{"compound": "RbHoSe4", "space_group": "P4/nbm, No. 125", "method": "r²SCAN+rVV10", "hole effective mass in the ab plane [m0]": 0.30}
{"compound": "Mg4AgAu5", "space_group": "P4/mmm, No. 123", "method": "r2SCAN", "G [GPa]": 28.0, "Young's modulus E [GPa]": 76.7, "Poisson's coefficient ν": 0.37, "calculated density [g/cm3]": 11.3, "K [GPa]": 97.4, "universal anisotropy index A^U": 5.2}